Computed values

Q: What does HSEsol give for C₈H₆N₂O₂Te₄ [No. 2] (+3% (010) biaxial strain)?
A: The calculated bandgap energy is 0.27 eV.

Task: estimate the HSE12s result for the yttrium osmium boride YOs₃B₂ [No. 191].
Answer: calculated bandgap energy 0.00 eV
In experiments on YOs3B2 (orthorhombic), the band gap is 0 eV (a metal, no gap).

Task: estimate the DFT-r2SCAN result for BaAgPO4 [I-4].
Answer: calculated bandgap energy 2.81 eV

Task: estimate the TPSSh result for InSH [No. 6].
Answer: calculated bandgap energy 2.50 eV